We ran optB88-vdW//r2SCAN+rVV10 on trimethylaluminium adsorbed on a full inhibitor layer of aniline (bound by aniline → C6H6N* + ½ H2; 2.7 per nm²), less one molecule per cell, on clean W(110) surface (slab cell with a surface area of 1.48 nm²) (remark: not checked against measurements) and found that its energy change on adsorption of the intact molecule (negative if bound) is -1.72 eV.
We ran rev-vdW-DF2//r2SCAN+rVV10 on the reaction [C4H6O2]H* + RuO4 → [C4H6O2]ORuO2(OH)* at a full inhibitor layer of butanoic acid (bound by nPrCOOH → C4H7O2* + ½ H2; 5.6 per nm²) on clean (100) surface of TiN (slab cell with a surface area of 1.78 nm²) (remark: not checked against measurements; an unconfirmed saddle) and found that its E<sub>TS</sub> relative to the separated reactants is 0.50 eV.
When H2 adsorbed on MoO<sub>2</sub>Br<sub>2</sub>-reacted amorphous MoO<sub>3</sub> (4.1 OH/nm², molybdenum native-oxide model), i.e. after O-H* + MoO<sub>2</sub>Br<sub>2</sub> → O-MoO<sub>2</sub>Br* + HBr (slab cell with a surface area of 1.46 nm²) is calculated with transition-state theory on optB88-vdW//r2SCAN+rVV10 (remark: not checked against measurements; one patch of a glass that a learned potential made; the precursor's own reaction is doubtful), the activation energy for molecular desorption from the Arrhenius equation at 250 °C is 0.01 eV, the log10 of the first-order rate constant for molecular desorption in s⁻¹ at 150 °C is 12.0, the log10 of the first-order rate constant for molecular desorption in s⁻¹ at 250 °C is 12.0, the log10 of the first-order rate constant for molecular desorption in s⁻¹ at 350 °C is 12.0 and the log10 of the first-order rate constant for molecular desorption in s⁻¹ at 450 °C is 12.0.
When the reaction [C2H5S2]* + Ru(tmm)(CO)3 → [C2H5S2]Ru(tmm)(CO)2* + CO (Ru(tmm)(CO)3 = tricarbonyl(trimethylenemethane)ruthenium) at a full inhibitor layer of 1,2-ethanedithiol (bound by ethanedithiol + NH2* → C2H5S2* + NH3; 3.4 per nm²) on amorphous Si3N4 with 4.3 NH2 and 4.3 NH per nm² (1.16 nm² cell, gas at 10 Pa) is calculated with transition-state theory on rev-vdW-DF2//r2SCAN+rVV10 (remark: not checked against measurements; an unconfirmed saddle; its edge-sharing tetrahedra may be unusually reactive; one patch of a glass that a learned potential made; the reference layer relaxed to a lower form; the slab has a lower form; with estimated vibrations), the log10 of the reverse rate constant in s⁻¹ at 250 °C is 3.5 and the base-10 logarithm of the reactive sticking coefficient, 250 °C is -16.2.
When tricarbonyl(trimethylenemethane)ruthenium adsorbed on a full inhibitor layer of (dimethylamino)trimethylsilane (bound by SiMe3(NMe2) → SiC3H9* + C2H6N*; 1.1 per nm²), less one molecule per cell, on Ru(0001) with a (2×2) overlayer of 0.25 ML O in hcp hollow sites (slab cell with a surface area of 1.76 nm²) is calculated with transition-state theory on r2SCAN+rVV10 (remark: not checked against measurements; with estimated vibrations), the activation energy for molecular desorption from the Arrhenius equation at 250 °C is 3.04 eV, the lg(A/s⁻¹) for desorption of the undissociated molecule, T = 250 °C is 20.7, the log10 of the first-order rate constant for molecular desorption in s⁻¹ at 150 °C is -15.5, the log10 of the first-order rate constant for molecular desorption in s⁻¹ at 250 °C is -8.6 and the log10 of the first-order rate constant for molecular desorption in s⁻¹ at 350 °C is -3.9.
We ran rev-vdW-DF2//r2SCAN+rVV10 on HfCl4 adsorbed on a full inhibitor layer of butanethiol (bound by BuSH + OH* → C4H9S* + H2O; 5.8 per nm²), less one molecule per cell, on hydroxylated hexagonal La2O3(0001), with 10.0 OH per nm² (1.20 nm² cell) (remark: not checked against measurements; the slab has a lower form; the surface has many forms, and lower ones may exist) and found that its energy change on adsorption of the intact molecule (negative if bound) is -0.49 eV.
We ran r2SCAN+rVV10 on the reaction Hacac → acac* + H* (by O-H scission, with the H going to the surface's N; Hacac = acetylacetone (enol)) on bare cubic TaN(100), distorted (1.54 nm² cell) (remark: a structure isn't fully relaxed; its electronic state is in doubt; the ideal slab's distortion is peculiar to this cell) and found that its d<sub>TS</sub>(H–N) of the bond formed in the reaction is 1.41 Å, its O–H separation at the saddle point for the bond that breaks is 1.25 Å, its TS imaginary frequency (lower bound) is 1695 cm-1 and its zero-point correction to the TS energy referenced to the separated reactants is -0.13 eV.
We ran r2SCAN+rVV10 on dicarbonyl(cyclopentadienyl)cobalt adsorbed on clean Mo(110) surface (slab cell with a surface area of 1.12 nm²) (remark: a structure isn't fully relaxed; the adsorbed molecule has a nearly broken bond) and found that its adsorption-induced dipole moment per cell, positive if its positive end points away from the surface is 0.37 e Å, its adsorption-induced change in work function, ΔW is -0.66 eV, its adsorption-energy ZPE correction is -0.23 eV and its harmonic ΔS of adsorption at 250 °C and 1 bar is -229 J/(mol K).
When the reaction O-[C3H9Si]* + Cu(dmap)2 → O-Cu(dmap)* + [C3H9Si]dmap (Cu(dmap)2 = bis(1-dimethylamino-2-propoxo)copper) at a full inhibitor layer of (dimethylamino)trimethylsilane (bound by SiMe3(NMe2) + H* → SiC3H9* + C2H7N; 0.7 per nm²) on methylated amorphous SiO<sub>2</sub> with 2.8 × 10¹⁴ Si-CH<sub>3</sub>/cm² and 1.4 × 10¹⁴ OH/cm² (SiOCH model) (slab cell with a surface area of 1.45 nm²) is calculated with r2SCAN+rVV10 (remark: not checked against measurements; one patch of a glass that a learned potential made; the slab may have a lower form), the E<sub>TS</sub> relative to the separated reactants is 0.63 eV, the activation barrier relative to the adsorbed state is 1.51 eV, the final-state energy with products adsorbed, relative to reactants at infinite separation is -0.11 eV and the overall reaction energy, separated reactants to separated products is 0.60 eV.
When the reaction CoCp(CO)2 → Co(C5H5)(CO)* + CO (CoCp(CO)2 = dicarbonyl(cyclopentadienyl)cobalt) on non-crystalline HfO<sub>2</sub> with 6.7 surface OH groups per square nanometer (in-plane cell area 1.19 nm², pressure of the gas 10 Pa) is calculated with transition-state theory on optB88-vdW//r2SCAN+rVV10 (remark: not checked against measurements; one patch of a glass that a learned potential made; other bonds change too), the activation energy from the local Arrhenius slope for gaseous product desorption at 250 °C is 0.20 eV and the log10[k<sub>des</sub>(product) (s⁻¹)] at 250 °C is 12.7.
When the reaction Ge-H* + AsH3 → Ge-AsH2* + H2 on H-terminated Ge(100)-(2×1), one H per surface dimer atom (in-plane cell area 1.28 nm², pressure of the gas 10 Pa) is calculated with transition-state theory on HSE06-D3(BJ)//r2SCAN+rVV10 (remark: r2SCAN+rVV10 missed its lab check on sticking probabilities; a lower path may exist), the Arrhenius parameter E<sub>a</sub> for the rate constant from the adsorbed state at 250 °C is 1.92 eV, the decadic logarithm of the rate coefficient in s⁻¹ for reaction out of the adsorbed state at 250 °C is -6.3, the log10 of the reverse rate constant in s⁻¹ at 250 °C is -10.8 and the base-10 logarithm of the reactive sticking coefficient, 250 °C is -18.3.
We ran transition-state theory on r2SCAN+rVV10 on RuO4 adsorbed on a full inhibitor layer of octylphosphonic acid (bound by OctPO3H2 → PC8H18O3* + ½ H2; 5.4 per nm²), less one molecule per cell, on clean Cu(111) surface (slab cell with a surface area of 1.48 nm²) (remark: not checked against measurements; it binds more strongly between the inhibitors; the reference layer relaxed to a lower form; with estimated vibrations) and found that its activation energy for molecular desorption from the Arrhenius equation at 250 °C is 0.50 eV, its lg(A/s⁻¹) for desorption of the undissociated molecule, T = 250 °C is 15.4, its log10 of the first-order rate constant for molecular desorption in s⁻¹ at 150 °C is 9.4, its log10 of the first-order rate constant for molecular desorption in s⁻¹ at 250 °C is 10.6 and its log10 of the first-order rate constant for molecular desorption in s⁻¹ at 350 °C is 11.3.
We ran transition-state theory on ωB97M-V//r2SCAN+rVV10 on the reaction Hf(OtBu)4 → Hf(OtBu)3* + OtBu* (Hf(OtBu)4 = tetrakis(tert-butoxo)hafnium) on F-terminated amorphous Al<sub>2</sub>O<sub>3</sub> (7.2 F nm⁻²) (in-plane cell area 2.22 nm², pressure of the gas 10 Pa) (remark: r2SCAN+rVV10 missed its lab check on sticking probabilities; a higher saddle may lie on the way; an unconfirmed saddle; one patch of a glass that a learned potential made; the slab has a lower form; with estimated vibrations) and found that its log10 of the reverse rate constant in s⁻¹ at 250 °C is -0.7 and its base-10 logarithm of the reactive sticking coefficient, 250 °C is 0.0.
When tetrakis(ethylmethylamido)hafnium adsorbed on clean Co(0001) surface (slab cell with a surface area of 1.47 nm²) is calculated with transition-state theory on rev-vdW-DF2//r2SCAN+rVV10 (remark: this method missed its lab check on desorption), the activation energy for molecular desorption from the Arrhenius equation at 250 °C is 2.00 eV, the log10 of the first-order rate constant for molecular desorption in s⁻¹ at 150 °C is -0.3, the log10 of the first-order rate constant for molecular desorption in s⁻¹ at 250 °C is 4.3, the log10 of the first-order rate constant for molecular desorption in s⁻¹ at 350 °C is 7.4 and the log10 of the first-order rate constant for molecular desorption in s⁻¹ at 450 °C is 9.6.
We ran transition-state theory on optB88-vdW//r2SCAN+rVV10 on the reaction Ru(tmm)(CO)3 → C7H5O3Ru* + H* (by C-H scission; Ru(tmm)(CO)3 = tricarbonyl(trimethylenemethane)ruthenium) at a full inhibitor layer of pyridine (bound by pyridine → C5H4N* + ½ H2; 4.2 per nm²) on clean Pt(111) surface (in-plane cell area 1.67 nm², pressure of the gas 10 Pa) (remark: not checked against measurements; assumes that the H is carried off; the inhibitors move aside, over an unknown barrier; with estimated vibrations) and found that its lg(r<sub>net</sub> / s⁻¹) per site, competing pathways excluded, T = 150 °C is -18.8, its lg(r<sub>net</sub> / s⁻¹) per site, competing pathways excluded, T = 250 °C is -15.6 and its lg(r<sub>net</sub> / s⁻¹) per site, competing pathways excluded, T = 350 °C is -13.4.